Calculated properties

Calculations on a surface Si atom (bonded to 3 Si, and to O of the adsorbate; 0.3 Å below the adsorbate-free surface's top heavy atom) beside reacted SiMe3(OH) (split into C3H9Si (on Si) and OH (on Si)) on unpassivated silicon (100) in the p(2×2) tilted-dimer structure (adsorbed at an areal density of 0.85/nm²) with PBEsol ΔSCF on r2SCAN+rVV10 geometries (remark: its lab check passed, but had no case like this; other products may be lower) yield a core-level Si 2p3/2 binding energy (from the vacuum level of the adsorbate-free surface, calibrated to one measured line) of 105.02 eV and a core-level Si 2p3/2 binding-energy shift (relative to the substrate's own line) of 0.68 eV.